Simulation summary

Within r²SCAN, Ca3TeBr4 (#164) (temperature: 300, carriers: holes, doping: 19) is found to have a second-best-axis μp at 300 K computed with AMSET of 23 cm²/Vs, a ratio of POP to total scattering rate for holes in the pristine crystal at T = 300 K of 89 %, a deformation potential E_def of the valence band of 2.0 eV and an ε∞ (AMSET input) of 3.6.
Within optB86b-vdW, PbHgI4 (#8) is found to have a formation energy of -0.41 eV atom⁻¹.
KHTe (#38) was studied in HSE06, where its calculated E_gap equals 3.13 eV.
Within r²SCAN, SrPb(CN2)2 (#166) is found to have a mass per unit volume of 4.50 g/cm^3 and an E_coh of 5.32 eV atom⁻¹.